Computed values

With r²SCAN on r²SCAN+rVV10 geometries, we obtain for a vacuum-separated Hf₀.₅Zr₀.₅O₂ (100) slab containing 7 cation planes and constructed from the tetragonal structure (space group P42/nmc) (indices based on a 3.6 × 3.6 × 5.2 Å unit cell, layered Hf/Zr ordering, bare surfaces) (remark: not checked against measurements) a total energy of the corresponding bulk phase relative to the bulk m-phase (P21/c) of 113.7 meV per cation.
Calculations on a vacuum-separated HfO₂ (112) slab containing 4 cation planes and constructed from the tetragonal structure (space group P42/nmc) (bare slab, Miller indices for a 3.6 × 3.6 × 5.2 Å cell) with one-shot HSE06 on r²SCAN+rVV10 orbitals and geometries (remark: not checked against measurements) yield a total energy of the corresponding bulk phase relative to the bulk m-phase (P21/c) of 155.5 meV per cation.
Calculations on a freestanding ZrO₂ membrane with (101) faces and 8 cation layers, derived from the polar oIII polymorph (Pca2_1) (polar axis [001], 3 added O (peroxo) per side per 37 Å² cell) with r²SCAN on r²SCAN+rVV10 geometries (remark: not checked against measurements) yield a total energy of the corresponding bulk phase relative to the bulk m-phase (P21/c) of 50.0 meV per cation and a vacuum level of the positively polarized surface relative to the negatively polarized surface of -1.95 eV.